Simulation summary

compound	space group	system	method	remark	result
HfO2 (amorphous) on MoS2 (monolayer)	-	O atom (bonded to 1 H at 0.99 Å and 3 Hf at 2.27 to 2.29 Å; bonded to the added H; 5.0 Å into the amorphous HfO2 from the interface) at interstitial H (charge +1; 5.4 Å into the amorphous HfO2 from the interface) in a stack	HSE06 ΔSCF on HSE06+D3(BJ) geometries	atoms' shifts narrowly missed their lab check; one small model of the interface	core-level O 1s binding-energy shift (relative to the mean line inside the amorphous HfO2 without the defect) 1.66 eV
low-density a-InGaZnO4 model with ρ = 5.24 g·cm⁻³	-	O atom (neighbours Ga at 1.80 Å (which has 4 O), Zn at 1.96 Å (2 O), In at 2.07 Å (6 O); 2.76 Å from the defect) at an O vacancy with one H 2.4 Å away (charge -1; as H on metal; the missing O was bonded to 1 Ga and 2 Zn; the metals nearest to the vacant site are Zn at 1.5 Å, Ga at 1.6 Å, Zn at 1.6 Å, Zn at 3.5 Å and Ga at 3.6 Å)	HSE06 ΔSCF on r2SCAN geometries	not checked against measurements; a learned potential made the glass; metals trap two of the electrons, and in HSE06 such forms are almost never as stable as charge +1; without the cell's charged background, about 0.2 eV higher per unit of positive charge	core-level O 1s binding-energy shift (relative to its element's mean in the defect-free film) -0.49 eV
amorphous SiO2 on amorphous InGaZnO4	-	O atom (bonded to 1 H at 0.98 Å, 2 Zn at 2.04 to 2.06 Å and 1 In at 2.22 Å; bonded to the added H; 5.1 Å into the amorphous InGaZnO4 from the other interface) at an O vacancy with added 2 H (charge +4; 6.0 Å into the amorphous InGaZnO4 from the interface) in a stack	PBEsol ΔSCF on HSE06 geometries	atoms' shifts narrowly missed their lab check; one small model of the interface; includes a wider rearrangement of the stack; an unsure alignment; the passivant doesn't stay bonded at the defect	core-level O 1s binding-energy shift (relative to the same atom without the defect) 2.17 eV; initial-state part of the O 1s shift (relative to the same atom without the defect) 1.40 eV; final-state (screening) part of the O 1s shift (relative to the same atom without the defect) 0.77 eV
hydroxylated wurtzite ZnO(0001), with 5.6 bridging OH per nm²	-	O atom (in C5H14NOSn; bonded to H and Sn, and to Zn of the surface; donating an H bond to O) of the adsorbed product of the step O-Sn(iPr)(NMe2)2* + H2O → O-Sn(iPr)(NMe2)(OH)* + HNMe2 (earlier: Sn(iPr)(NMe2)3 binds at O-H and loses NMe2 as HNMe2), coverage 0.92 per nm²	HSE06 ΔSCF on r2SCAN+rVV10 geometries	not checked against measurements; the slab has an unscreened polarization field; the product may have lower forms	core-level O 1s binding-energy shift (relative to O bonded to 2 H in gaseous H2O) -5.50 eV
all-amorphous Al2O3-on-InGaZnO4 stack	-	O atom (bonded to 1 Ga at 1.81 Å, 1 Zn at 1.91 Å and 1 In at 2.21 Å; 5.6 Å from the defect's centre; 1.7 Å into the amorphous InGaZnO4 from the interface) at an O vacancy with added 2 H (charge +4; 1.9 Å into the amorphous InGaZnO4 from the interface) in a stack	PBEsol ΔSCF on HSE06 geometries	atoms' shifts narrowly missed their lab check; one small model of the interface; includes a wider rearrangement of the stack; atoms move off their sites; the passivant doesn't stay bonded at the defect	core-level O 1s binding-energy shift (relative to the same atom without the defect) 0.87 eV; initial-state part of the O 1s shift (relative to the same atom without the defect) 0.97 eV; final-state (screening) part of the O 1s shift (relative to the same atom without the defect) -0.10 eV
adsorbate-free Co(0001)	-	O atom (bonded to C, and to 2 Co of the surface) of intact adsorbed EtCOOH, θ = 1.19 nm⁻²	r2SCAN ΔSCF on r2SCAN+rVV10 geometries	not checked against measurements	core-level O 1s binding-energy shift (relative to O bonded to C in gaseous EtCOOH, after adding the adsorbate-free surface's work function) -0.41 eV; initial-state part of the O 1s shift (relative to O bonded to C in gaseous EtCOOH, after adding the adsorbate-free surface's work function) 3.03 eV; final-state (screening) part of the O 1s shift (relative to O bonded to C in gaseous EtCOOH, after adding the adsorbate-free surface's work function) -3.44 eV
all-amorphous HfO2-on-In2O3 stack	-	O atom (bonded to 1 H at 0.97 Å and 2 In at 2.11 to 2.20 Å; bonded to the added H; 3.0 Å into the amorphous In2O3 from the interface) at an In vacancy with added 3 H (charge 0; 3.4 Å into the amorphous In2O3 from the interface) in a stack	PBEsol ΔSCF on HSE06 geometries	atoms' shifts narrowly missed their lab check; one small model of the interface; includes a wider rearrangement of the stack	core-level O 1s binding-energy shift (relative to the mean line inside the amorphous In2O3 without the defect) 1.08 eV; initial-state part of the O 1s shift (relative to the mean line inside the amorphous In2O3 without the defect) 0.19 eV; final-state (screening) part of the O 1s shift (relative to the mean line inside the amorphous In2O3 without the defect) 0.89 eV
non-crystalline In–Ga–Zn oxide with [In]:[Ga]:[Zn] = 5:1:3	-	O atom (neighbours Zn at 2.08 Å (which has 4 O), In at 2.17 Å (6 O), In at 2.18 Å (6 O), In at 2.29 Å (5 O)), quenched structure 5, no defects	LAK ΔSCF on r2SCAN geometries	not checked against measurements; a learned potential made the glass	core-level O 1s binding-energy shift (relative to its element's mean in the defect-free film) -0.24 eV
non-crystalline In–Ga–Zn oxide with [In]:[Ga]:[Zn] = 3:1:1	-	O atom (neighbours Ga at 1.93 Å (which has 5 O), In at 2.07 Å (6 O), In at 2.19 Å (6 O)), quenched structure 7, no defects	HSE06 ΔSCF on r2SCAN geometries	not checked against measurements; a learned potential made the glass	core-level O 1s binding-energy shift (relative to its element's mean in the defect-free film) -0.72 eV
SiO2 on Si0.75Ge0.25(110) biaxially strained to the Si lattice constant	-	O atom (bonded to 2 Si at 1.62 to 1.64 Å with an angle of 127°; 2.3 Å from the defect's centre; 2.3 Å into the amorphous SiO2 from the interface) at an O vacancy (charge 0; 0.6 Å into the amorphous SiO2 from the interface) in a stack	HSE06 ΔSCF	atoms' shifts narrowly missed their lab check; one small model of the interface	core-level O 1s binding-energy shift (relative to the same atom without the defect) -0.19 eV
4H-SiC	P63mc	O on C's site next to Si on C's site, 4H polytype, charge 0, on the C site with 4 Si at 1.89 Å, atom: O with 2 Si at 1.67 Å, part of the defect	HSE06 ΔSCF on r2SCAN geometries	such values missed their lab check	core-level O 1s binding-energy shift (relative to O on C's site at charge +2) -2.83 eV
non-crystalline In–Ga–Zn oxide with [In]:[Ga]:[Zn] = 3:1:2	-	O atom (neighbours Zn at 1.98 Å (which has 4 O), Ga at 2.01 Å (5 O), In at 2.14 Å (5 O), In at 2.37 Å (4 O); 2.31 Å from the defect) at an O vacancy with one H 4.0 Å away (charge -1; as H on metal; the missing O was bonded to 2 In and 2 Zn; the metals nearest to the vacant site are In at 1.3 Å, In at 1.7 Å, In at 2.8 Å, Zn at 3.8 Å and Ga at 3.8 Å)	HSE06 ΔSCF on r2SCAN geometries	not checked against measurements; a learned potential made the glass; metals trap two of the electrons, and in HSE06 such forms are almost never as stable as charge +1; without the cell's charged background, about 0.2 eV higher per unit of positive charge	core-level O 1s binding-energy shift (relative to its element's mean in the defect-free film) -0.90 eV
non-crystalline In–Ga–Zn oxide with [In]:[Ga]:[Zn] = 2:1:2	-	hydroxyl's O at interstitial H (charge -1; with two electrons trapped on metals)	r2SCAN ΔSCF	a learned potential made the glass; without the cell's charged background, about 0.2 eV higher per unit of positive charge; most sites may ionize in a larger cell; some sites aren't minima in HSE06; most sites include a lasting rearrangement of the glass; most sites are probably less stable than at charge +1	core-level O 1s binding-energy shift (relative to its element's mean in the defect-free film, mean over 30 sites) 0.95 eV; core-level O 1s binding-energy shift (relative to its element's mean in the defect-free film, lowest of 30 sites) 0.00 eV; core-level O 1s binding-energy shift (relative to its element's mean in the defect-free film, highest of 30 sites) 1.73 eV; core-level O 1s binding-energy shift (relative to its element's mean in the defect-free film, mean over the 3 sites where it's bonded to 2 In) 0.91 eV; core-level O 1s binding-energy shift (relative to its element's mean in the defect-free film, mean over the 3 sites where it's bonded to 2 In and 1 Ga) 1.38 eV; core-level O 1s binding-energy shift (relative to its element's mean in the defect-free film, mean over the 7 sites where it's bonded to 2 In and 1 Zn) 0.77 eV
Si(001)/SiO2/Hf0.5Zr0.5O2 stack	-	O atom (bonded to 1 Si at 1.65 Å, 1 Hf at 2.14 Å and 1 Zr at 2.25 Å; 2.8 Å from the defect's centre; 0.8 Å into the amorphous SiO2 from the SiO2/Hf0.5Zr0.5O2 interface nearest the channel's lower face) at an O vacancy (charge 0; 0.1 Å into the amorphous SiO2 from the SiO2/Hf0.5Zr0.5O2 interface nearest the channel's lower face) in a stack	r2SCAN ΔSCF on HSE06 geometries	atoms' shifts narrowly missed their lab check; one small model of the interface	core-level O 1s binding-energy shift (relative to the same atom without the defect) 0.02 eV
orthorhombic Hf0.5Zr0.5O2(100) on amorphous SiO2	-	O atom (bonded to 1 Si at 1.62 Å, 1 Hf at 2.10 Å and 1 Zr at 2.42 Å; 3.1 Å from the defect's centre; at the interface) at an O vacancy with added 2 H (charge 0; 0.9 Å into the orthorhombic Hf0.5Zr0.5O2 from the interface) in a stack	PBEsol ΔSCF on HSE06 geometries	atoms' shifts narrowly missed their lab check; one small model of the interface; the alloy is an ordered stand-in	core-level O 1s binding-energy shift (relative to the mean line inside the orthorhombic Hf0.5Zr0.5O2 without the defect) 0.20 eV; initial-state part of the O 1s shift (relative to the mean line inside the orthorhombic Hf0.5Zr0.5O2 without the defect) -0.45 eV; final-state (screening) part of the O 1s shift (relative to the mean line inside the orthorhombic Hf0.5Zr0.5O2 without the defect) 0.65 eV
Si(100)-(2×1), with one NH2 and one H on each dimer, and every NH2 on the same side of the row	-	O atom (in CH2O2; bonded to C, and to Si of the surface) of reacted HCOOH (inserted into a surface Si-Si bond), coverage 0.85 per nm²	r2SCAN ΔSCF on r2SCAN+rVV10 geometries	not checked against measurements; other products may be lower	core-level O 1s binding-energy shift (relative to O bonded to C in gaseous HCOOH) -2.95 eV; initial-state part of the O 1s shift (relative to O bonded to C in gaseous HCOOH) -0.11 eV; final-state (screening) part of the O 1s shift (relative to O bonded to C in gaseous HCOOH) -2.84 eV
amorphous Ga-Zn oxide (Ga:Zn = 1:5)	-	O atom (of a hydroxyl; neighbours Ga at 1.91 Å (which has 4 O), Zn at 2.08 Å (4 O), Zn at 2.18 Å (5 O); H at 0.971 Å; 0.97 Å from the defect) at interstitial H (charge -1; as a hydroxyl; nearest metals Ga at 2.4 Å, Zn at 2.6 Å, Zn at 2.7 Å, Zn at 2.8 Å and Zn at 2.8 Å)	HSE06 ΔSCF on r2SCAN geometries	a learned potential made the glass; metals trap two of the electrons, and in HSE06 such forms are almost never as stable as charge +1; includes a lasting rearrangement of the glass; without the cell's charged background, about 0.2 eV higher per unit of positive charge	core-level O 1s binding-energy shift (relative to its element's mean in the defect-free film) 1.86 eV
Ge(100)-(2×1), with one OH and one H on each dimer, and every OH on the same side of the row	-	O atom (in O2; bonded to O, and to Ge of the surface; one of 2 alike) of reacted O2 (inserted into a surface Ge-Ge bond), coverage 0.78 per nm²	PBEsol ΔSCF on r2SCAN+rVV10 geometries	not checked against measurements; other products may be lower; less sure, as electrons probably drifted into a level that the hole pulls down	core-level O 1s binding-energy shift (relative to O bonded to 2 H in gaseous H2O) -3.83 eV
hydroxylated monoclinic HfO2(-111) surface (2.3 terminal OH/nm², 2.3 bridging OH/nm²)	-	O atom (bonded to C and Hf, and to Hf of the surface; one of 2 alike) of intact adsorbed Hf(OtBu)4, θ = 0.57 nm⁻²	r2SCAN ΔSCF on r2SCAN+rVV10 geometries	not checked against measurements	core-level O 1s binding-energy shift (relative to O bonded to C and Hf in gaseous Hf(OtBu)4) -0.19 eV; initial-state part of the O 1s shift (relative to O bonded to C and Hf in gaseous Hf(OtBu)4) 0.94 eV; final-state (screening) part of the O 1s shift (relative to O bonded to C and Hf in gaseous Hf(OtBu)4) -1.13 eV
β-gallium oxide	C2/m	complex formed by interstitial hydrogen and germanium on the gallium site, charge 0, on the Ga site with 4 O at 1.84 to 1.87 Å, atom: O with 1 Ge at 1.85 Å and 2 Ga at 1.87 to 2.03 Å, 1.9 Å from the defect	HSE06 ΔSCF on r2SCAN geometries	such values missed their lab check	core-level O 1s binding-energy shift (relative to the same site in the perfect crystal) 0.22 eV; core-level O 1s binding-energy shift (relative to the mean over O's sites in the perfect crystal) 0.35 eV
rutile titanium dioxide	P42/mnm	complex formed by interstitial hydrogen and aluminum on the titanium site, charge 0, atom: O with 2 Ti at 1.89 to 1.96 Å and 1 Al at 1.91 Å, 1.9 Å from the defect	HSE06 ΔSCF on r2SCAN geometries	such values missed their lab check	core-level O 1s binding-energy shift (relative to the perfect crystal) -0.03 eV
amorphous Al2O3 on cubic bixbyite In2O3(001)	-	O atom (bonded to 1 Hf at 2.07 Å and 3 In at 2.15 to 2.41 Å; bonded to the added Hf; 2.4 Å into the bixbyite In2O3 from the interface) at Hf on In's site with added H (charge +2; 3.6 Å into the bixbyite In2O3 from the interface) in a stack	HSE06 ΔSCF	atoms' shifts narrowly missed their lab check; one small model of the interface	core-level O 1s binding-energy shift (relative to the mean line inside the bixbyite In2O3 without the defect) 0.97 eV
Mo(110)/a-SiO2/Mo(110) stack with 1.8 extra O atoms per nm²	-	O atom (bonded to 1 Si at 1.66 Å and 3 Mo at 2.20 to 2.33 Å; 3.7 Å from the defect's centre; 1.7 Å into the amorphous SiO2 from the electrode's outer plane) at interstitial C (0.3 Å outside the electrode's outer plane) in a stack	r2SCAN ΔSCF	atoms' shifts narrowly missed their lab check; one small model of the interface; the stack has a lower, rebuilt form; the shift's zero is unsure by a few tenths of an eV	core-level O 1s binding-energy shift (relative to the mean line 3 to 5.5 Å from the metal in the amorphous SiO2 without the defect) -0.62 eV
non-crystalline In–Ga–Zn oxide with [In]:[Ga]:[Zn] = 1:3:6	-	O atom (of a hydroxyl; neighbours Zn at 2.01 Å (which has 4 O), In at 2.24 Å (4 O); H at 0.980 Å; 0.98 Å from the defect) at interstitial H (charge -1; as a hydroxyl; nearest metals Zn at 2.5 Å, Zn at 2.6 Å, In at 2.7 Å, In at 2.8 Å and In at 3.1 Å)	HSE06 ΔSCF on r2SCAN geometries	a learned potential made the glass; metals trap two of the electrons, and in HSE06 such forms are almost never as stable as charge +1; without the cell's charged background, about 0.2 eV higher per unit of positive charge	core-level O 1s binding-energy shift (relative to its element's mean in the defect-free film) 0.23 eV
a-GaZnO (Ga:Zn = 1:2)	-	O atom (neighbours Ga at 1.85 Å (which has 4 O), Ga at 1.88 Å (4 O), Zn at 1.97 Å (4 O); 2.4 Å from the defect) at interstitial H (charge -1; as H on metal; nearest metals Zn at 1.6 Å, Zn at 2.0 Å, Zn at 2.4 Å, Ga at 2.5 Å and Ga at 2.9 Å)	LAK ΔSCF on r2SCAN geometries	not checked against measurements; a learned potential made the glass; usually not the lowest form at this charge; includes a lasting rearrangement of the glass; without the cell's charged background, about 0.2 eV higher per unit of positive charge	core-level O 1s binding-energy shift (relative to its element's mean in the defect-free film) -0.16 eV
non-crystalline In–Ga–Zn oxide with [In]:[Ga]:[Zn] = 4:1:1	-	O atom (neighbours Zn at 1.94 Å (which has 3 O), In at 2.14 Å (6 O), In at 2.14 Å (6 O); 2.99 Å from the defect) at an O vacancy with one H 2.9 Å away (charge -1; as H on metal; the missing O was bonded to 3 In and 1 Zn; the metals nearest to the vacant site are In at 1.9 Å, In at 2.1 Å, Zn at 2.2 Å, In at 2.2 Å and In at 3.6 Å)	r2SCAN ΔSCF	not checked against measurements; a learned potential made the glass; it may ionize in a larger cell; metals trap two of the electrons, and in HSE06 such forms are almost never as stable as charge +1; without the cell's charged background, about 0.2 eV higher per unit of positive charge	core-level O 1s binding-energy shift (relative to its element's mean in the defect-free film) -0.73 eV
a-GaZnO (Ga:Zn = 2:1)	-	O atom (of a hydroxyl; neighbours Ga at 1.89 Å (which has 5 O); H at 0.963 Å; 0.96 Å from the defect) at interstitial H (charge -1; as a hydroxyl; nearest metals Ga at 2.4 Å, Zn at 2.7 Å, Ga at 2.8 Å, Ga at 3.0 Å and Ga at 3.0 Å)	r2SCAN ΔSCF	a learned potential made the glass; metals trap two of the electrons; without the cell's charged background, about 0.2 eV higher per unit of positive charge	core-level O 1s binding-energy shift (relative to its element's mean in the defect-free film) 0.22 eV
adsorbate-free Pd(111)	-	O atom (in C5MoO5; bonded to C and Mo) of reacted Mo(CO)6 (split into C5MoO5 (on Pd) and CO (on Pd)), θ = 0.95 nm⁻²	PBEsol ΔSCF on r2SCAN+rVV10 geometries	not checked against measurements; other products may be lower	core-level O 1s binding-energy shift (relative to O bonded to C in gaseous hexacarbonylmolybdenum, after adding the adsorbate-free surface's work function) -3.17 eV
non-crystalline In–Ga–Zn oxide with [In]:[Ga]:[Zn] = 3:2:1	-	O atom (of a hydroxyl; neighbours Zn at 2.20 Å (which has 4 O), In at 2.24 Å (6 O), In at 2.26 Å (5 O); H at 0.968 Å; 0.97 Å from the defect) at interstitial H (charge -1; as a hydroxyl; nearest metals In at 2.6 Å, Zn at 2.6 Å, In at 2.7 Å, Ga at 2.8 Å and Ga at 3.0 Å)	LAK ΔSCF on r2SCAN geometries	a learned potential made the glass; it may ionize in a larger cell; metals trap two of the electrons, and in HSE06 such forms are almost never as stable as charge +1; without the cell's charged background, about 0.2 eV higher per unit of positive charge	core-level O 1s binding-energy shift (relative to its element's mean in the defect-free film) 1.54 eV
adsorbate-free Ru(0001)	-	O atom (bonded to C and Ru; O-C 1.25 Å, O-Ru 2.11 Å) of intact adsorbed Ru(acac)3, θ = 0.63 nm⁻²	PBEsol ΔSCF on r2SCAN+rVV10 geometries	not checked against measurements; partly dissociated, with a bond stretched by over 18%	core-level O 1s binding-energy shift (relative to O bonded to 2 H in gaseous H2O, after adding the adsorbate-free surface's work function) -3.67 eV
hydroxylated bixbyite Y2O3(111), with 3.1 bridging OH per nm²	-	O atom (in C2F3O2; bonded to C, and to 2 Y of the surface) of the adsorbed product of the step OH* + CF3COOH → O2CCF3* + H2O, coverage 0.52 per nm²	r2SCAN ΔSCF on r2SCAN+rVV10 geometries	not checked against measurements; the product may have lower forms	core-level O 1s binding-energy shift (relative to O bonded to C in gaseous CF3COOH) -2.83 eV; initial-state part of the O 1s shift (relative to O bonded to C in gaseous CF3COOH) -0.95 eV; final-state (screening) part of the O 1s shift (relative to O bonded to C in gaseous CF3COOH) -1.88 eV
all-amorphous Al2O3-on-InGa3Zn2O8 stack	-	O atom (bonded to 1 H at 0.98 Å, 1 Ga at 1.91 Å and 1 Zn at 2.04 Å; bonded to the added H; 1.6 Å into the amorphous InGa3Zn2O8 from the interface) at Sn on Ga's site with added H (charge 0; 1.1 Å into the amorphous InGa3Zn2O8 from the interface) in a stack	HSE06 ΔSCF	atoms' shifts narrowly missed their lab check; one small model of the interface	core-level O 1s binding-energy shift (relative to the mean line inside the amorphous InGa3Zn2O8 without the defect) 0.46 eV